Calculated properties

Crystal & System & Method & Remark & d33 [pm/V] & d31 [pm/V] & d15 [pm/V] & Film piezoelectric modulus d33,f under substrate clamping, along c [pm/V] \\
\hline
wurtzite-structure GaN with 66.7% of its cation sites occupied by Sc & zero pressure, one Sc$_{32}$Ga$_{16}$N$_{48}$ SQS, single-domain state & HSE & the same calculation in r2SCAN+rVV10 missed its lab check & 68.6 & -20.9 & -0.2 & 34.25 \\